Simulation summary

Crystal, Case, Functional, Remark, Result
GaAs (F-43m) with F on 6.25% of the As sites (1.4×10²¹ cm⁻³), "periodic array of neutral dopants, at the undoped r2SCAN lattice, site symmetry mm2, no spin-orbit coupling", HSE06 on r2SCAN geometries, not checked against measurements; the host is distorted throughout the cell, shift of the lowest split CBM level upon doping 0.178 eV; lowest-sublevel spectral weight of the split conduction band minimum (CBM) 57 %; shift with doping of the next-to-lowest level of the split conduction band minimum (CBM) 0.650 eV; CB-edge spectral weight in the 2nd-lowest split level 11 %
2H-MoTe2 (P63/mmc) with Ru on 4.17% of the Mo sites (5.4×10²⁰ cm⁻³), "bulk layered crystal, periodic array of neutral dopants, at the undoped r2SCAN+rVV10 lattice, site symmetry mm2, no spin-orbit coupling", TASK on r2SCAN+rVV10 geometries, "not checked against measurements; another form is close in energy, and other methods may prefer it", shift of the lowest split CBM level upon doping -0.047 eV; lowest-sublevel spectral weight of the split conduction band minimum (CBM) 39 %; shift with doping of the next-to-lowest level of the split conduction band minimum (CBM) 0.010 eV; CB-edge spectral weight in the 2nd-lowest split level 15 %; 3rd-lowest CBM sublevel shift (doped minus undoped) 0.078 eV; share of spectral weight in the third-lowest sublevel of the split CBM 11 %